When N2 O8 Rb2 Ti5 (space group Cm, No. 8) is calculated with r2SCAN+rVV10, the calculated electronic band gap is 2.5 eV. We ran HSE on Ca1 P1 (space group P-62m, No. 189) and found that its calculated electronic band gap is 1.0 eV. We ran HSE on Ac1 As1 Sr1 Te1 (space group P4/nmm, No. 129) and found that its calculated electronic band gap is 0.8 eV. When NaLu(CO3)2 (space group C2/c) is calculated with PBE0, the calculated electronic band gap is 7.0 eV.